Simulation summary

1. amorphous InGaZnO4 of low density (4.75 g/cm³), O atom (neighbours Zn at 1.91 Å (which has 3 O), In at 2.10 Å (5 O), In at 2.10 Å (4 O); 2.87 Å from the defect) at an O vacancy (charge 0; the missing O was bonded to 2 In, 1 Ga and 1 Zn; nearest metals Zn at 1.8 Å, Ga at 1.9 Å, In at 2.6 Å, In at 2.6 Å and Ga at 3.3 Å): r2SCAN ΔSCF (remark: not checked against measurements; a learned potential made the glass) core-level O 1s binding-energy shift (relative to its element's mean in the defect-free film) 0.17 eV